m-hafnium oxide, phosphorus substitutional on hafnium, overall spin moment 0 μB when the defect charge is +1, 1 μB when it is 0, metastable arrangement when it is 0 | DD-r2SCAN (remark: one charge is never the lowest (negative U); from an extrapolated curve; such barriers missed their lab check, and real ones can be far lower) | classical barrier for electron capture at charge state +1 (configuration-coordinate diagram): 0.02 eV | Marcus-theory energy barrier to electron capture, initial charge +1: 0.02 eV
beta-Si3N4 (P63/m), N on Si's site, net spin 0 μB at charge +1 and 1 μB at charge 0 | HISS (remark: a lower electronic state was found; the carrier changes its orbital on the way; such barriers missed their lab check, and real ones can be far lower) | classical hole capture barrier at charge 0 from the configuration coordinate diagram: 0.02 eV
diamond cubic silicon (Fd-3m), sulfur–nickel complex (S_{Si}–Ni_{i}), overall spin moment 0 μB when the defect charge is 0, 1 μB when it is -1, metastable arrangement when it is 0 | HISS (remark: it has rearranged away from the named sites; such barriers missed their lab check, and real ones can be far lower) | classical barrier for electron capture at charge state 0 (configuration-coordinate diagram): 0.33 eV | Marcus-theory energy barrier to electron capture, initial charge 0: 0.31 eV | Marcus barrier for hole capture in charge state -1: 1.09 eV
α-quartz silica (P3221), phosphorus substitutional on silicon, overall spin moment 1 μB when the defect charge is 0, 0 μB when it is -1, metastable arrangement when it is -1 | HSE06 (remark: one charge is never the lowest (negative U); from an extrapolated curve; such barriers missed their lab check, and real ones can be far lower) | classical barrier for electron capture at charge state 0 (configuration-coordinate diagram): 0.00 eV